DFT results

Formula, System, Method, Remark, Result
CpNi(allyl)/SiH2I2 thermal ALD process for NiSi2 on Si-terminated NiSi2(111), "doses: 10 Pa for 2 s then 100 Pa for 10 s, with 5 s purges", a mean-field microkinetic model on r2SCAN+rVV10//rev-vdW-DF2 (worse than guessing on published processes), "this model missed its lab check; growth from the precursor alone may be false; the model has no sink for the precursor's carbon, so any that stays limits growth; some by-products' volatility is assumed; no growth of NiSi2, with solid C favoured; that may be false, as this functional puts deposition too far uphill; not yet steady", net Ni growth per cycle (100 °C) 0.00 atoms/nm²; net Si growth per cycle (100 °C) 0.00 atoms/nm²; net Ni growth per cycle (300 °C) 0.066 atoms/nm²; net Si growth per cycle (300 °C) 0.030 atoms/nm²
"NiSi thermal ALD recipe (first pulse: Ni(acac)2, second pulse: SiH3N(CH3)2, substrate: Ni/Si-terminated NiSi(111))", "doses: 10 Pa for 2 s then 100 Pa for 10 s, with 5 s purges, acac: acetylacetonate", a mean-field microkinetic model on optB88-vdW//rev-vdW-DF2 (worse than guessing on published processes), "this model missed its lab check; growth from the precursor alone may be false; the model has no sink for the precursor's carbon, so any that stays limits growth; saturation is unsure, as dense layers rebuild the surface; no growth of NiSi, with solid C favoured; that may be false, as this functional puts deposition too far uphill; not yet steady", net Ni growth per cycle (300 °C) 0.00 atoms/nm²; net Si growth per cycle (300 °C) 0.00 atoms/nm²
"thermal ALD of Ni2Si on Ni-terminated δ-Ni2Si(100) (axes b < a < c) from Ni(iPr-amd)2, then SiHCl3, then H2", "doses: 10 Pa for 2 s then 100 Pa for 10 s then 100 Pa for 10 s, with 5 s purges, iPr-amd: N,N'-diisopropylacetamidinate", a mean-field microkinetic model on RPBE//rev-vdW-DF2 (worse than guessing on published processes), "this model missed its lab check; growth from the precursor alone may be false; the model has no sink for the precursor's carbon, so any that stays limits growth; etching; that may be false, as this functional puts deposition too far uphill; the amount may depend on the film's assumed reach; etching may be this functional's error", net Ni growth per cycle (400 °C) -10 atoms/nm²; net Si growth per cycle (400 °C) -5.0 atoms/nm²